| crystal | symmetry | theory | density [g/cm³] | energy above competing phases [meV/atom] | cohesive energy [eV/atom] |
|---|---|---|---|---|---|
| La3MoN5 | I4/mcm | r2SCAN+rVV10 | 6.93 | -2 | 6.20 |